According to r2SCAN, CaV2TeO8 (C2/m) has a shear modulus μ of 32.1 GPa, a modulus of elasticity of 81.7 GPa, a Poisson coefficient of 0.27, a crystal density of 3.72 g cm⁻³, an incompressibility K of 51.7 GPa and a universal anisotropic index of 1.1.